DFT results

Crystal & Space group & Method & Result \\
\hline
Na2InNpCl6 & R3 & r2SCAN+U & average Bader charge of Na 0.89 e; average Bader charge of In 0.82 e; average Bader charge of Np 2.11 e; average Bader charge of Cl -0.78 e \\
Sc$_2$Mo$_4$Cu$_3$C$_3$ & C2/c & r2SCAN & average Bader charge of Sc 1.63 e; average Bader charge of Mo 0.84 e; average Bader charge of Cu -0.62 e; average Bader charge of C -1.59 e \\
PbYAgS3 & C2/m & r2SCAN & average Bader charge of Ag 0.38 e; average Bader charge of Pb 1.15 e; average Bader charge of Y 2.03 e; average Bader charge of S -1.19 e \\
Cs$_2$TlCuF$_6$ & I4/mmm & r2SCAN+U & average Bader charge of Cs 0.92 e; average Bader charge of Tl 1.35 e; average Bader charge of Cu 1.41 e; average Bader charge of F -0.76 e \\
Zr5MoZn4 & P4/mmm & r2SCAN & average Bader charge of Zr 1.11 e; average Bader charge of Mo -1.26 e; average Bader charge of Zn -1.07 e \\
La$_6$RhAg$_5$ & Cmmm & r2SCAN & average Bader charge of La 1.30 e; average Bader charge of Rh -1.83 e; average Bader charge of Ag -1.19 e \\
TiAu$_3$Zn$_5$ & P6$_3$/mcm & r2SCAN & average Bader charge of Ti 1.25 e; average Bader charge of Au -1.03 e; average Bader charge of Zn 0.37 e \\
Mg$_4$PdSn$_2$ & Cmmm & r2SCAN & average Bader charge of Mg 1.49 e; average Bader charge of Pd -2.53 e; average Bader charge of Sn -1.71 e \\
Na3AcPu2S6 & C2/m & r2SCAN & average Bader charge of Na 0.87 e; average Bader charge of Ac 2.04 e; average Bader charge of Pu 1.83 e; average Bader charge of S -1.38 e \\
Nb$_6$RuAu & Pm-3 & r2SCAN & average Bader charge of Nb 0.60 e; average Bader charge of Ru -1.74 e; average Bader charge of Au -1.87 e \\
GdRhIn & P-62m & r2SCAN & average Bader charge of Gd 1.50 e; average Bader charge of Rh -1.44 e; average Bader charge of In -0.06 e \\
ScZrPd2 & P4/mmm & r2SCAN & average Bader charge of Sc 1.59 e; average Bader charge of Zr 1.46 e; average Bader charge of Pd -1.52 e \\
GaCmO$_3$ & Pnma & r2SCAN & average Bader charge of Ga 1.99 e; average Bader charge of Cm 2.13 e; average Bader charge of O -1.37 e \\
Sc$_4$SnC$_2$S & P-6m2 & r2SCAN & average Bader charge of Sc 1.71 e; average Bader charge of Sn -1.05 e; average Bader charge of C -2.21 e; average Bader charge of S -1.39 e \\
Sc$_6$Rh$_2$In & Immm & r2SCAN & average Bader charge of Sc 1.22 e; average Bader charge of Rh -2.52 e; average Bader charge of In -2.29 e \\
Ge$_2$Pd$_2$Tb & I4/mmm, No. 139 & r2SCAN & average Bader charge of Tb 1.68 e; average Bader charge of Pd -0.61 e; average Bader charge of Ge -0.23 e \\